First-principles data

Crystal, Case, Theory, Remark, Mass-weighted displacement ΔQ between the charge states (+1/0) [amu^½ Å], Largest displacement of an atom between the charge states (+1/0) [Å]
baddeleyite-type HfO₂, "H–N defect pair (Hᵢ–N(O)), at the O site with 3 Hf neighbors (average distance 2.08 Å), spin moment 1 μB in the +1 charge state and 0 μB in the 0 charge state", DD-r2SCAN, one charge is never the lowest (negative U), 2.92, 0.24